r2SCAN+rVV10 with HSE06 band edges gives Se on the Zn site in monoclinic Zn3TeSe2 [Cc, monoclinic] (4a site (0.03, 0.41, 0.02), most favorable growth conditions for the defect) a formation energy (EF = Eg/2) of 2.72 eV.